Simulation summary

cubic CoSi2 (Fm-3m, no. 225), substitutional Fe on the Si site by RPBE on r²SCAN geometries → magnetic moment on the Fe atom 2.07 Bohr magnetons